First-principles data

Within DFT (r2SCAN), the Ta 4f XPS peak of A15 Ta3Sn (reference: tantalum, in space group 229) is found to have a Fermi-referenced E_B of 22.07 eV, a shift in binding energy of 0.47 eV, an initial-state contribution to the core-level shift of 0.46 eV and a screening contribution to ΔE_B of 0.00 eV.
Ta3W (#123) was studied in DFT (r2SCAN), where its rms thermal displacement of Ta atoms parallel to c at 298 K equals 0.068 angstrom, its Ta RMS displacement ⊥ c at 298 K equals 0.068 angstrom, its rms thermal displacement of W atoms parallel to c at 298 K equals 0.065 angstrom and its W RMS displacement ⊥ c at 298 K equals 0.067 angstrom.
Within r2SCAN + spin-orbit coupling, CB electrons in InGaSnO5 (#10) is found to have a Seebeck coefficient α for a doping density of 1e+18/cm³ at 300 K of -318 uV/K, a Seebeck coefficient α for a doping density of 1e+19/cm³ at 300 K of -139 uV/K and a Seebeck coefficient α for a doping density of 1e+20/cm³ at 300 K of -37 uV/K.
CuAl2-type FeGe2 was studied in DFT (PBEsol), where its plasma frequency per spin channel equals 1.8 eV, its single-spin density of states at the Fermi energy equals 0.15 per eV per atom, its λ_ep in each spin channel equals 0.34 and its spin-resolved λ_tr (either spin channel) equals 0.29.